Computed values

Within r²SCAN, Hg2CdTe3 in Cc is found to have an EPC constant λ at a p-type doping level of 0.1 holes/atom (r2SCAN) of 0.24, an ω_log (r2SCAN, 0.1 holes/atom) of 4.9 meV, an anisotropic T_c at a doping of 0.1 holes per atom (r2SCAN) of 0.0 K and a superconducting critical temperature T_c at a hole concentration of 0.1 per atom in r2SCAN of 0.0 K.
Cs2HgGeTe4 in I-42m was studied in r2SCAN+rVV10, where its lowest zone-centre optical mode frequency equals 26 1/cm and its highest Γ-point phonon frequency including LO–TO splitting equals 231 1/cm.
LiZn2AlSe4 in I-42m (temperature: 300) was studied in Boltzmann equation in PBEsol, where its mean κ_L at room temperature (BTE, PBEsol) equals 9.11 W m-1 K-1, its lattice thermal conductivity along the least conductive direction at room temperature (BTE, PBEsol) equals 8.79 W m-1 K-1, its lattice thermal conductivity anisotropy κ_max/κ_min at room temperature (PBEsol, BTE) equals 1.11, its average fractional linewidth Γ/ω at room temperature from the phonon BTE with PBEsol force constants equals 0.92 % and its ratio of off-diagonal to total phonon thermal conductivity at room temperature in a PBEsol BTE calculation equals 0.97 %.
Within r²SCAN, the (11-21) surface of NaAg3Al2 in P6/mmm is found to have a specific surface energy of 0.91 J m⁻².
Within r2SCAN+rVV10, Cu2BeSiTe4 in I-4 (remark: without LO-TO splitting) is found to have an ω_max(Γ) of 448 1/cm.
A (2 1 1) slab of CuAl2-type Zr2Ni (spin polarisation off) was studied in r²SCAN, where its specific surface energy equals 1.86 J m⁻².
Within r²SCAN, K2Zn3SiAs4 in C222 is found to have a theoretical density of 4.28 g/cm3, an energy relative to the most stable decomposition products of 30 meV per atom and an energy of cohesion of 2.67 eV atom⁻¹.
ErCu2Ga2 in I4/mmm (spin-orbit: if heavy) was studied in r²SCAN, where its electrical resistivity of a square nanowire 8 nm wide at room temperature (r2SCAN, with any SOC correction) equals 21.3 μΩ cm.